Computed values

r2SCAN meta-GGA predicts that PdAl4Si (R-3m) has an unscreened Drude plasma frequency ħω_p of 6.01 eV, a lowest bare plasma energy over all polarisations of 4.01 eV, a lowest-energy plasmon of 16.28 eV, a solar absorptance of an opaque sample of 36 %, a VLT (10 nm film) of 24 % and a hyperbolic bandwidth of 0.04 eV.
r2SCAN meta-GGA predicts that Pd8AgSi2 (Immm) has a zz component of the Ag electric-field-gradient tensor in its principal axis system of -0.96 ×10²¹ V/m², an electric field gradient asymmetry η at the silver nucleus of 0.57, a zz component of the Si electric-field-gradient tensor in its principal axis system of 1.89 ×10²¹ V/m² and an electric field gradient asymmetry η at the silicon nucleus of 0.83.